formula, case, functional, remark, result
excess nitrogen atom in a-W64B20N16, "averaged over supercells, no ZPE correction", RPBE on rescaled r2SCAN geometries, "not checked against measurements; a site's energy may be too low, if the glass itself settled; a most stable site has a host atom moved to another place, and a lower one may have been missed; a cell of the glass isn't fully settled; a learned potential made the glass", energy of solution per solute atom at the most favorable site with respect to gas-phase N2 -0.69 eV
excess nitrogen atom in a-Ta4N, "one periodic cell, energetically preferred site, d(Ta) = 2.08, 2.10, 2.22, 2.31, 2.39, 2.39 Å, ZPE-uncorrected", r²SCAN, not checked against measurements; a learned potential made the glass, energy of solution per solute atom at the most favorable site with respect to gas-phase N2 -2.78 eV
an extra B atom in amorphous WSi2, "in one cell, at the most stable site, with nearby atoms Si 1.97, Si 2.04, Si 2.10, W 2.24, W 2.25, W 2.32 Å away, without zero-point energy", PBEsol on rescaled r2SCAN geometries, "not checked against measurements; a site's energy may be too low, if the glass itself settled; a learned potential made the glass", "solution energy at the most stable site per atom, relative to α-rhombohedral B -0.09 eV"
an extra He atom in amorphous W2N, "mean over cells, without zero-point energy", RPBE on rescaled r2SCAN geometries, not checked against measurements; a cell of the glass isn't fully settled; a learned potential made the glass, lowest solution energy per atom vs. He gas 1.18 eV
an extra Ar atom in amorphous TaN, "in one cell, at the most stable site, with nearby atoms N 2.54, Ta 2.62, N 2.71, Ta 2.77, N 2.79, N 2.80, Ta 2.85, N 2.91, Ta 3.34 Å away, without zero-point energy", r²SCAN, "not checked against measurements; a most stable site has a host atom moved to another place, and a lower one may have been missed; a learned potential made the glass", lowest solution energy per atom vs. Ar gas 3.28 eV
an extra B atom in amorphous WN, "mean over cells, without zero-point energy", RPBE on rescaled r2SCAN geometries, "not checked against measurements; a most stable site has a host atom moved to another place, and a lower one may have been missed; a learned potential made the glass", "solution energy at the most stable site per atom, relative to α-rhombohedral B -1.01 eV"
excess hydrogen atom in a-Ru72B28, "one simulated sample, most stable site, local environment of Ru at 1.81, 1.88, 1.93 and 2.16 Å, neglecting zero-point motion", PBEsol on rescaled r2SCAN geometries, the same calculation in r2SCAN missed its lab check on diffusion barriers; a learned potential made the glass, energy of solution per solute atom at the most favorable site with respect to gas-phase H2 -0.21 eV
excess oxygen atom in a-ZrB2, "one supercell, lowest-energy site, Zr at 2.15, 2.16, 2.16, 2.30 and 2.49 Å, without ZPE", PBEsol on rescaled r2SCAN geometries, "not checked against measurements; a most stable site has a host atom moved to another place, and a lower one may have been missed; a learned potential made the glass", energy of solution per solute atom at the most favorable site with respect to gas-phase triplet O2 -3.75 eV
excess argon atom in a-Ta2N, "in one cell, at the most stable site, with nearby atoms Ta 2.55, N 2.60, Ta 2.64, N 2.65, Ta 2.69, N 2.73, N 2.80, Ta 3.01, Ta 3.05, Ta 3.20 Å away, without zero-point energy", RPBE on rescaled r2SCAN geometries, "not checked against measurements; a most stable site has a host atom moved to another place, and a lower one may have been missed; a learned potential made the glass", lowest solution energy per atom vs. Ar gas 4.42 eV
excess fluorine atom in a-Ta75Si25, "averaged over supercells, no ZPE correction", r²SCAN, "not checked against measurements; a most stable site has a host atom moved to another place, and a lower one may have been missed; a learned potential made the glass", energy of solution per solute atom at the most favorable site with respect to gas-phase F2 -2.51 eV
excess fluorine atom in a-W64B20N16, "averaged over supercells, no ZPE correction", r²SCAN, "not checked against measurements; a most stable site has a host atom moved to another place, and a lower one may have been missed; a site's energy may be too low, if the glass itself settled; a cell of the glass isn't fully settled; a learned potential made the glass", energy of solution per solute atom at the most favorable site with respect to gas-phase F2 -2.59 eV
excess fluorine atom in a-Hf41Si11N48, "single-cell result, most stable binding site, local environment Hf 2.08, Hf 2.17, N 2.58 Å, without zero-point energy", r²SCAN, not checked against measurements; a learned potential made the glass, energy of solution per solute atom at the most favorable site with respect to gas-phase F2 -4.97 eV
excess oxygen atom in a-Ti60Ni40, "averaged over supercells, no ZPE correction", PBEsol on rescaled r2SCAN geometries, not checked against measurements; a learned potential made the glass, energy of solution per solute atom at the most favorable site with respect to gas-phase triplet O2 -5.74 eV
excess carbon atom in a-Ti35Al15N50, "in one cell, at the most stable site, with nearby atoms Ti 2.04, Al 2.07, Ti 2.13, Ti 2.14, Ti 2.24, Ti 2.25 Å away, without zero-point energy", RPBE on rescaled r2SCAN geometries, "not checked against measurements; a most stable site has a host atom moved to another place, and a lower one may have been missed; a learned potential made the glass", "heat of solution per atom at the most favorable site, relative to diamond -0.41 eV"
an extra B atom in amorphous Ta4N5, "in one cell, at the most stable site, with nearby atoms N 1.45, N 1.49, N 1.50, Ta 2.61, Ta 2.71, Ta 2.97, Ta 2.99 Å away, without zero-point energy", PBEsol on rescaled r2SCAN geometries, "not checked against measurements; a most stable site has a host atom moved to another place, and a lower one may have been missed; a learned potential made the glass", "solution energy at the most stable site per atom, relative to α-rhombohedral B -0.85 eV"